Within r²SCAN, Mn4PbGe (P4/nmm) is found to have a net magnetic moment μ of 1.3 μ_B/atom.
Sc8SbO32As7 (I-42m, No. 121) was studied in r²SCAN, where its net magnetic moment μ equals 0.0 μ_B/atom.
KSi25P5 (Imm2) was studied in r²SCAN+rVV10, where its net magnetic moment μ equals 0.0 μ_B/atom.
Ni2Pr2Br (P63/mmc, No. 194) was studied in r²SCAN+rVV10 (remark: 4f moments left out; the magnetic order is undecided), where its net magnetic moment μ equals 0.1 μ_B/atom.
Zn8Te2Se5S (P3m1, No. 156) was studied in r²SCAN, where its net magnetic moment μ equals 0.0 μ_B/atom.
Mg2SnSiP4 (P1) was studied in r²SCAN+rVV10, where its net magnetic moment μ equals 0.0 μ_B/atom.
Sc2Hf2TaSi3 (Cmcm) was studied in PBEsol, where its net magnetic moment μ equals 0.0 μ_B/atom.
PtCd3S4 (P-43m, No. 215) was studied in r²SCAN+rVV10, where its net magnetic moment μ equals 0.0 μ_B/atom.
Within r²SCAN+D4, Y2Cu2O3HSeS (R3m, No. 160) is found to have a net magnetic moment μ of 0.0 μ_B/atom.
Within r²SCAN0, MgCrO4 (R-3c) is found to have a net magnetic moment μ of 0.0 μ_B/atom.
PbCdAl2Hf9N6 (P3m1) was studied in PBEsol, where its net magnetic moment μ equals 0.0 μ_B/atom.
Ir4TaGe (I4/mmm, No. 139) was studied in r²SCAN, where its net magnetic moment μ equals 0.0 μ_B/atom.
Cs4RbBiNbO3 (Cmc21) was studied in r²SCAN+rVV10, where its net magnetic moment μ equals 0.0 μ_B/atom.
Na8OS3 (I4/mmm, No. 139) was studied in SCAN, where its net magnetic moment μ equals 0.0 μ_B/atom.
MnMgTeO6 (P312, No. 149) was studied in r²SCAN+U, where its net magnetic moment μ equals 0.0 μ_B/atom.
Within r²SCAN, normal spinel Mg2TiO4 (Fd-3m) is found to have a net magnetic moment μ of 0.0 μ_B/atom.